{"compound": "orthorhombic Cs3NaSi4 (cesium sodium silicide)", "space_group": "Cmcm", "method": "r2SCAN", "electron effective mass [m_e]": 0.46}
{"compound": "monoclinic Na2Sc(CO3)(PO4)", "space_group": "P21/m", "method": "r2SCAN", "electron effective mass [m_e]": 6.10}
{"compound": "monoclinic Rb2Cr2GeSe6", "space_group": "C2/m", "method": "r2SCAN+rVV10", "electron effective mass [m_e]": 1.50}
{"compound": "monoclinic CaB3O4(OH)3·H2O", "space_group": "P21", "method": "r2SCAN", "electron effective mass [m_e]": 0.58}